Computed values

We ran rev-vdW-DF2 on substitutional defect (CH₂)_Te in an unsupported 2H-MoTe₂ monolayer (remark: not checked against measurements) and found that its formation energy when neutral (from graphite, H2 gas and solid Te) is 1.49 eV.